AgSrSeF (No. 129) / r²SCAN with spin–orbit coupling / spin splitting ΔEVB 0.00 meV / valence-band linear Rashba/Dresselhaus spin-splitting coefficient 0.00 eV Å / magnitude of the conduction-band spin splitting 0.00 meV / conduction-band spin-splitting coefficient α 0.00 eV Å
TiBa2Se5 (No. 14) / r²SCAN with spin–orbit coupling / spin splitting ΔEVB 0.00 meV / valence-band linear Rashba/Dresselhaus spin-splitting coefficient 0.00 eV Å / magnitude of the conduction-band spin splitting 0.00 meV / conduction-band spin-splitting coefficient α 0.00 eV Å
InBiS3 (No. 11) / r²SCAN with spin–orbit coupling / spin splitting ΔEVB 0.00 meV / valence-band linear Rashba/Dresselhaus spin-splitting coefficient 0.00 eV Å / magnitude of the conduction-band spin splitting 0.00 meV / conduction-band spin-splitting coefficient α 0.00 eV Å
Be2CsSbBr8 (No. 148) / r²SCAN with spin–orbit coupling / spin splitting ΔEVB 0.00 meV / valence-band linear Rashba/Dresselhaus spin-splitting coefficient 0.00 eV Å / magnitude of the conduction-band spin splitting 0.00 meV / conduction-band spin-splitting coefficient α 0.00 eV Å
AlH3 (Pnnm) / r²SCAN with spin–orbit coupling / spin splitting ΔEVB 0.00 meV / valence-band linear Rashba/Dresselhaus spin-splitting coefficient 0.00 eV Å / magnitude of the conduction-band spin splitting 0.00 meV / conduction-band spin-splitting coefficient α 0.00 eV Å
ThCs2F6 (No. 71) / r²SCAN with spin–orbit coupling / spin splitting ΔEVB 0.00 meV / valence-band linear Rashba/Dresselhaus spin-splitting coefficient 0.00 eV Å / magnitude of the conduction-band spin splitting 0.00 meV / conduction-band spin-splitting coefficient α 0.00 eV Å
Mg2K2SeS2 (No. 12) / r²SCAN with spin–orbit coupling / spin splitting ΔEVB 0.00 meV / valence-band linear Rashba/Dresselhaus spin-splitting coefficient 0.00 eV Å / magnitude of the conduction-band spin splitting 0.00 meV / conduction-band spin-splitting coefficient α 0.00 eV Å
Na2Mg3(SO4)3(OH)2·4H2O (No. 36) / r²SCAN with spin–orbit coupling / spin splitting ΔEVB 1 meV / magnitude of the conduction-band spin splitting 0.00 meV
NH4BAsO4F (No. 9) / r²SCAN with spin–orbit coupling / spin splitting ΔEVB 0.00 meV / magnitude of the conduction-band spin splitting 0.00 meV
RbScGeSe3 (P21/m) / r²SCAN with spin–orbit coupling / spin splitting ΔEVB 0.00 meV / valence-band linear Rashba/Dresselhaus spin-splitting coefficient 0.00 eV Å / magnitude of the conduction-band spin splitting 0.00 meV / conduction-band spin-splitting coefficient α 0.00 eV Å
TaNa5S4Cl2 (No. 38) / r²SCAN with spin–orbit coupling / spin splitting ΔEVB 0.00 meV / magnitude of the conduction-band spin splitting 12 meV / conduction-band spin-splitting coefficient α 0.14 eV Å
RhCaRbCl6 (No. 149) / r²SCAN with spin–orbit coupling / spin splitting ΔEVB 72 meV / magnitude of the conduction-band spin splitting 1 meV